At the DFT (r2SCAN) level, tetragonal Co1 Ni2(001) (I4_1/amd) (5.2-Å-thick slab) shows a largest atomic spin magnetic moment of 2.167 μ_B.
According to hybrid DFT (HSE06), Ti5NiGa4 (P4/mmm) (remark: doubtful: it includes the strain energy of another functional's geometry) has a formation energy from the elements of -0.47 eV atom⁻¹.
At the DFT (r2SCAN) level, an iron substitutional on manganese in tetragonal Ag3 Mn1 Se4 (I-42m) (1 out of 4) shows a lattice constant a of 5.915 Å, a unit-cell parameter c of 11.47 Å, a ⟨d⟩ from the doped site to its 4 NNs of 2.327 Å and a relative change in volume per atom of -0.335 %.
At the DFT (r2SCAN) level, tetragonal Cr12 Fe2 Ru1 (I4/m) shows a theoretical density of 8.067 g/cc, an average nearest-neighbor distance of 2.426 Å, a lattice constant a of 6.351 Å, a unit-cell parameter c of 8.540 Å, an average distance between Ru and its 14 nearest neighbours of 2.656 Å and an average distance between Fe and its 14 nearest neighbours of 2.623 Å.
At the MACE-MPA-0 (machine-learned potential) level, monoclinic As1 B3 P1 Sb1(010) (Cm) (3.4-Å-thick slab) shows an E_surf of 0.72 J/m^2.
At the DFT (PBEsol) level, rhombohedral S8 Zr5 (R-3m) shows an average DOS within approximately ±0.4 eV of the Fermi level of 0.366 states/eV per atom.
According to hybrid DFT (HSE06), the (10-10) surface of RbTlI2 (R-3m) (8.7 Å film) has an ionization potential (IP) of 5.62 eV.
At the r2SCAN+rVV10 level, rhombohedral Ba1 La1 Te2 (R-3m) shows an atomic volume of 37.7 Å3/atom.
At the r2SCAN+rVV10 level, a neutral indium antisite on the tin site in tetragonal Ga1 In9 Sn2 (P4/mmm) (24-atom supercell) shows an average DOS within approximately ±0.4 eV of the Fermi level of 0.452 states/eV per atom.
At the DFT (r2SCAN) level, tetragonal In1 Ir2 W1(110) (P4/mmm) (16.1-Å-thick slab) shows a WF of 4.66 eV.
At the PET-MAD-S 1.6 (machine-learned potential) level, orthorhombic As2 Ga4 In1 P3 (Imm2) shows a modulus of rigidity (Hill average) of 41.45 GPa, a Hill-averaged Young's modulus of 103.5 GPa, a maximum zone-centre phonon frequency ω_max of the modelled cell of 361.7 cm⁻¹, a polycrystalline Poisson's ratio ν (Hill average) of 0.248, an estimated Vickers hardness (empirical correlation) of 6.259 GPa and a polycrystalline longitudinal sound velocity of 5.110 km/s.
At the r2SCAN+rVV10 level, monoclinic Al3 Ca2 Ir2(001) (C2/m) (12.8-Å-thick slab) shows an E_surf of 1.48 J/m^2.